DFT (r2SCAN) gives an As• defect bonded to one each of Al, Ga and In near the Al₂O₃/In₀.₅Ga₀.₅As(001) (As-terminated) interface (In₀.₅Ga₀.₅As side of interface 2 with Al₂O₃ (lower In₀.₅Ga₀.₅As(001) face, As-terminated), distance 0.8 Å) (remark: one site in one model; shallow levels aren't counted; the defect moves or rebonds away from this site) a q(E<sub>F</sub> = E<sub>VBM</sub>), In<sub>0.5</sub>Ga<sub>0.5</sub>As of 1 e and an equilibrium charge state with E<sub>F</sub> at the conduction band edge of In<sub>0.5</sub>Ga<sub>0.5</sub>As of -1 e.